With PBE+D3(BJ), we obtain for In2SeS (space group P63mc) a hole effective mass (harmonic mean over directions) of 0.201 m₀.
Calculations on a sheet of rhombohedral InSbSeTe2 (space group No. 160) (1 ML) with PBE+D3(BJ) (remark: doubtful: the gap is so narrow that the bands may be inverted) yield a hole effective mass (harmonic mean over directions) of 0.335 m₀.
With r²SCAN+D3(BJ), we obtain for trigonal CaSbAsO6 (space group No. 149) a hole effective mass (harmonic mean over directions) of 3.451 m₀ and an enthalpy of mixing ΔH_mix from the P-31m end members CaSb2O6 and CaAs2O6 of 17.37 meV atom⁻¹.
With r²SCAN+D4, we obtain for tetragonal Cd4HgTe5 (space group No. 82) a hole effective mass (harmonic mean over directions) of 0.171 m₀.
Calculations on a sheet of monoclinic indium(II) selenide (space group No. 12) (1 ML) with PBE+D3(BJ) yield a hole effective mass (harmonic mean over directions) of 0.703 m₀.
With DFT-PBE, we obtain for LaYP2O8 (space group I-4m2) (remark: doubtful) a hole effective mass (harmonic mean over directions) of 3.438 m₀.
With DFT (LDA), we obtain for monoclinic Sn3Ge5S3Se5 (space group No. 6) a hole effective mass (harmonic mean over directions) of 0.362 m₀.
With DFT (LDA), we obtain for a sheet of monoclinic Ge4SSeTe2 (space group No. 6) (1 ML) a hole effective mass (harmonic mean over directions) of 0.179 m₀.
Calculations on a sheet of Cu2WS2Se2 (space group Cmm2) (1 layer) with PBE+D3(BJ) yield a hole effective mass (harmonic mean over directions) of 0.506 m₀.
With MS2, we obtain for a sheet of Cr2I2ClBr3 (remark: doubtful) a hole effective mass (harmonic mean over directions) of 3.815 m₀.
Calculations on rhombohedral K2AlBZrO6 (space group No. 160) with DFT-PBEsol (remark: doubtful) yield a hole effective mass (harmonic mean over directions) of 1.785 m₀.
Calculations on monoclinic Sn2Ge2SSe3 (space group No. 6) with rev-vdW-DF2 yield a hole effective mass (harmonic mean over directions) of 0.263 m₀.
With DFT-PBE, we obtain for rhombohedral CdZnSnGeO6 (space group No. 146) a hole effective mass (harmonic mean over directions) of 3.034 m₀, a Voigt–Reuss–Hill shear modulus of 35.58 GPa, a modulus of elasticity (Hill average) of 80.20 GPa, a C11 of 210.4 GPa, a C12 of 68.90 GPa and a C13 of -20.65 GPa.
Calculations on orthorhombic ZrHf2GeO8 (space group No. 25) with DFT-PBEsol yield a hole effective mass (harmonic mean over directions) of 3.007 m₀.
With DFT-PBEsol, we obtain for triclinic PdPtSe2S2 (space group No. 2) a hole effective mass (harmonic mean over directions) of 0.673 m₀ and an enthalpy of mixing ΔH_mix from the P21/c end members PdSeS and PtSeS of 0.864 meV atom⁻¹.
With mBJ, we obtain for w-aluminium nitride a hole effective mass (harmonic mean over directions) of 0.746 m₀.